GGA-PBEsol run on RuTaK2O6 (Fm-3m, #225), titanium dopant on a tantalum site (Ti_Ta), substituted fraction x = 1/4 (remark: not the ground state; doubtful) finished: substitution energy E_sub = 1.06 eV